Computed values

According to RPBE on r2SCAN+rVV10 geometries, single Ta atom on free-standing ML 1T-SnS2 with a top-bottom S vacancy pair at the shortest possible separation (remark: the same calculation in r2SCAN+rVV10 missed its lab check) has an energy relative to an adatom on the pristine sheet (at the transition state for passing through) of 0.29 eV.